Simulation summary

Within PBEsol on r2SCAN geometries, dissolved Sc in ZrSi2 (Cmcm) (rich limits set by the pure elements or spontaneous vacancies, ignoring other compounds) (remark: the same calculation in r2SCAN missed its lab check) is found to have a Q (V_Zr mechanism, equilibrium, Zr-rich, from the most stable site) of 9.24 eV and a Q (V_Zr mechanism, equilibrium, Si-rich, from the most stable site) of 6.55 eV.